First-principles data

PdYbH3 [Pm-3m, No. 221]; r2SCAN; formation energy -0.57 eV per atom
ordered FeGa0.25Al0.75(001) [Pmmm, No. 47]; BEEF-vdW, on RPBE's structures; adsorption energy of H by BEEF-vdW 0.10 eV; adsorption energy of N by BEEF-vdW -0.83 eV; adsorption energy of H less that of N by BEEF-vdW 0.93 eV